DFT results

compound & space group & case & method & remark & energy of the lowest plasmon for the best-conducting or the mean polarisation [eV] \\
\hline
tetragonal In2SbTe & P4/mmm, No. 123 & - & r²SCAN, for the best-conducting or the mean polarisation & - & 13.82 \\
hexagonal InZnCa & P63/mmc, No. 194 & - & r²SCAN, for the best-conducting or the mean polarisation & - & 11.62 \\
BaSbF & P4/nmm & - & r²SCAN+rVV10, for the best-conducting or the mean polarisation & above a zero of ε1 at 3.57 eV that is too damped to count & 8.56 \\
trigonal Cu2Li3P2 & P3m1, No. 156 & - & r²SCAN, for the best-conducting or the mean polarisation & above a zero of ε1 at 1.96 eV that is too damped to count & 16.18 \\
tetragonal HgNa & I4/mmm, No. 139 & - & r²SCAN, for the best-conducting or the mean polarisation & - & 2.32 \\
orthorhombic BeReZr & Pnma, No. 62 & - & r²SCAN, for the best-conducting or the mean polarisation & - & 20.68 \\
hexagonal TaMgN2 & P63/mmc, No. 194 & - & r²SCAN, for the best-conducting or the mean polarisation & - & 1.77 \\
LiHg2In & P4/mmm & - & r²SCAN+rVV10, for the best-conducting or the mean polarisation & - & 9.78 \\
rock salt thorium monoselenide & - & - & r²SCAN+rVV10, for the best-conducting or the mean polarisation & - & 2.71 \\
tetragonal In3Sr & I4/mcm, No. 140 & - & r²SCAN+rVV10, for the best-conducting or the mean polarisation & - & 11.51 \\
Heusler SnNi2Lu & - & - & r²SCAN, for the best-conducting or the mean polarisation & - & 14.86 \\
orthorhombic TlSr2N & Cmcm, No. 63 & - & r²SCAN, for the best-conducting or the mean polarisation & - & 9.35 \\
monoclinic Ac2RaTe3S3 & C2/m, No. 12 & - & r²SCAN+rVV10, for the best-conducting or the mean polarisation & - & 2.63 \\
orthorhombic SnPd3NaSi & Imm2, No. 44 & - & r²SCAN, for the best-conducting or the mean polarisation & - & 13.23 \\
hexagonal InTlSr & P63mc, No. 186 & wavelength: 275, thickness: 10 & r²SCAN, for the best-conducting or the mean polarisation & - & 10.14 \\
hexagonal Ga5PdBa3 & P-62m, No. 189 & wavelength: 633, thickness: 10 & PBEsol, for the best-conducting or the mean polarisation & - & 9.72 \\
hexagonal InPdCa & P-62m, No. 189 & - & r²SCAN, for the best-conducting or the mean polarisation & - & 10.96 \\
LuCd2 & P6/mmm & - & r²SCAN+rVV10, for the best-conducting or the mean polarisation & - & 5.30 \\
monoclinic Y4CI5 & C2/m, No. 12 & - & r²SCAN+rVV10, for the best-conducting or the mean polarisation & - & 0.85 \\
TiPtZn2 & Fm-3m & - & r²SCAN+rVV10, for the best-conducting or the mean polarisation & - & 12.89 \\
tetragonal In2MgLi & P4/mmm, No. 123 & - & r²SCAN, for the best-conducting or the mean polarisation & - & 11.50 \\
δ-tantalum nitride & Fm-3m, No. 225 & - & r²SCAN, for the best-conducting or the mean polarisation & - & 17.70 \\
Mg3Ag12Cd3Al2 & R3 & - & r²SCAN, for the best-conducting or the mean polarisation & - & 7.71 \\
rhombohedral SnLi3 & R-3m, No. 166 & - & r²SCAN, for the best-conducting or the mean polarisation & above a zero of ε1 at 1.46 eV that is too damped to count & 11.96 \\
monoclinic YCI & C2/m, No. 12 & wavelength: 633, thickness: 10 & PBEsol, for the best-conducting or the mean polarisation & - & 2.13 \\
cubic OsAgO3 & Fd-3m, No. 227 & wavelength: 555, thickness: 200 & PBEsol, for the best-conducting or the mean polarisation & - & 1.86 \\
4Hb-tantalum diselenide & P63/mmc, No. 194 & wavelength: 633, thickness: 200 & r²SCAN, for the best-conducting or the mean polarisation & - & 20.74 \\
cubic AlFe16Ti7Si8 & Fm-3m, No. 225 & - & r²SCAN, for the best-conducting or the mean polarisation & above a zero of ε1 at 0.37 eV that is too damped to count & 21.67 \\
LiPd & P-6m2 & wavelength: 633, thickness: 10 & r²SCAN, for the best-conducting or the mean polarisation & - & 7.57 \\
Y3AsS2 & I4/mmm & - & r²SCAN, for the best-conducting or the mean polarisation & above a zero of ε1 at 2.09 eV that is too damped to count & 17.53 \\
tetragonal Rh4GeP & P4/mmm, No. 123 & - & r²SCAN, for the best-conducting or the mean polarisation & - & 21.89 \\
orthorhombic BeY2LuB5 & Amm2, No. 38 & - & r²SCAN, for the best-conducting or the mean polarisation & - & 17.74 \\